First-principles data

the aqueous cleavage of the Si-N bond of Si(OH)F2-NHSiH3 (a cluster model of silicon nitride) by H2F3⁻, 3 further explicit waters, etchant at 1 mol/L, associative path by ωB97M-V/SMD//B3LYP-D4 (remark: this method missed its lab check; no saddle was found, so a constrained structure stands in for it) -> TS3 free energy vs. free reactants (Si-N bond rupture, 25 °C) -6.5 kJ mol⁻¹